DFT results

crystal; symmetry; method; result
monoclinic CaZnAs; C2/m; PBEsol; average volume per atom 22.0 Å³/atom
orthorhombic ScCuSe₂; Pnma; TPSSh; calculated Eg^dir 1.730 eV